When the barium platinum titanium oxide Ba2PtTiO6 [No. 225] is calculated with hybrid DFT (HSE06), the net magnetization is 0.0 μ_B/atom. We ran DFT (r2SCAN) on TiBH [No. 194] and found that its net magnetization is 0.0 μ_B/atom. We ran r²SCANh on GaPO4 (gallium(III) phosphate) [No. 20] and found that its net magnetization is 0.0 μ_B/atom. We ran DFT (r2SCAN) on NaLaNi3As3O [No. 129] and found that its net magnetization is 0.0 μ_B/atom. We ran DFT (r2SCAN) on Cs2PoSeS [No. 12] and found that its net magnetization is 0.0 μ_B/atom. When alpha-cadmium monouranate is calculated with DFT (r2SCAN), the net magnetization is 0.0 μ_B/atom. When intermetallic Cu2BeAl [No. 225] is calculated with DFT (r2SCAN), the net magnetization is 0.0 μ_B/atom. When MgTi2CN2 [No. 164] is calculated with DFT (r2SCAN), the net magnetization is 0.0 μ_B/atom. We ran r²SCAN+rVV10 on Tl2FeGaS4 [C2] and found that its net magnetization is 0.0 μ_B/atom. We ran DFT (r2SCAN) on the lithium tin antimonide Li12SnSb3 [No. 221] and found that its net magnetization is 0.0 μ_B/atom. We ran DFT (r2SCAN) on the lithium calcium nickel nitride LiCaNi2N2 [No. 115] and found that its net magnetization is 0.0 μ_B/atom. We ran r²SCAN+rVV10 on intermetallic CaAuAl [No. 62] and found that its net magnetization is 0.0 μ_B/atom. When ordered BaMg1.5Zn0.5 [No. 166] is calculated with r²SCAN+rVV10, the net magnetization is 0.0 μ_B/atom. We ran DFT (r2SCAN) on SrSiN2 [No. 14] and found that its net magnetization is 0.0 μ_B/atom. We ran DFT (r2SCAN) on intermetallic Hf3Zr3ReBi2 [No. 189] and found that its net magnetization is 0.0 μ_B/atom. When CaLaSi2H2 [No. 38] is calculated with DFT (PBEsol), the net magnetization is 0.0 μ_B/atom. When Li2BiSbS4 [No. 8] is calculated with hybrid DFT (HSE06), the net magnetization is 0.0 μ_B/atom. We ran DFT (r2SCAN) on intermetallic TaPdAu [No. 62] and found that its net magnetization is 0.0 μ_B/atom. When W4TcSiB2 [No. 140] is calculated with DFT (r2SCAN), the net magnetization is 0.0 μ_B/atom. We ran DFT (r2SCAN) on Ba3Si2S [No. 65] and found that its net magnetization is 0.0 μ_B/atom. We ran r²SCAN+rVV10 on BiInSe2S [No. 160] and found that its net magnetization is 0.0 μ_B/atom. We ran r²SCAN+rVV10 on Ga(NH3)H3 (ammonia gallane) [No. 160] and found that its net magnetization is 0.0 μ_B/atom. We ran DFT (PBEsol) on the lanthanum bismuth niobium oxide LaBiNb2O8 [No. 5] and found that its net magnetization is 0.0 μ_B/atom. We ran DFT (r2SCAN) on intermetallic NbPdAu2 [No. 59] and found that its net magnetization is 0.0 μ_B/atom. We ran hybrid DFT (HSE06) on the lithium calcium oxide Li2CaO2 [No. 164] and found that its net magnetization is 0.0 μ_B/atom. We ran DFT (r2SCAN) on intermetallic Ra2AuHg [No. 225] and found that its net magnetization is 0.0 μ_B/atom. When the lanthanum platinum germanide LaPtGe [No. 109] is calculated with DFT (r2SCAN), the net magnetization is 0.0 μ_B/atom. When K2NbO3(OH) [No. 8] is calculated with DFT (r2SCAN), the net magnetization is 0.0 μ_B/atom. We ran DFT (r2SCAN) on intermetallic LaAg5 [No. 216] and found that its net magnetization is 0.0 μ_B/atom. We ran DFT (r2SCAN) on intermetallic Tc2OsZn [No. 225] (remark: the magnetic order is undecided) and found that its net magnetization is 0.0 μ_B/atom. We ran DFT (PBEsol) on intermetallic LiRh2Sn [No. 225] and found that its net magnetization is 0.0 μ_B/atom. When HgSiSe3 [I-42d] is calculated with r²SCAN+rVV10, the net magnetization is 0.0 μ_B/atom.